According to DFT-r2SCAN, the (001) surface plane of orthorhombic Y2Mo3O12 (space group Pba2, No. 32) (O termination above Mo and 2 O, from the bulk band edges) has an ionisation energy of 9.1 eV.
According to DFT-r2SCAN, the (012) surface plane of orthorhombic CuBSeS (space group I2_12_12_1, No. 24) (S termination above Cu2B2Se2, from the bulk band edges) has a CBM depth below vacuum of 3.4 eV.
According to r²SCAN with HSE06 band edges, a H interstitial (H_i) in hexagonal Cs3B6H12Se4Br (space group P6_3mc, No. 186) (in equilibrium with the phases into which the crystal would decompose) has a defect formation energy at mid-gap of 1.10 eV.
At the r²SCAN with HSE06 band edges level, interstitial O in SrCa3O4 (space group Pm-3m) (in the growth that favours it most) (remark: further charges may be stable) shows an energy of formation for net charge 0 with the electron chemical potential at the VBM of 1.96 eV, an energy of formation for net charge -1 with the electron chemical potential at the VBM of 4.89 eV and an energy of formation for net charge -2 with the electron chemical potential at the VBM of 7.74 eV.